DFT results

1. RbPbI2Br (Pmmm), at 1.5 GPa, started as P21/m: r2SCAN+D3(BJ) (remark: doubtful: it includes the strain energy of another functional's geometry) enthalpy relative to the Pmmm structure -0.060 meV/atom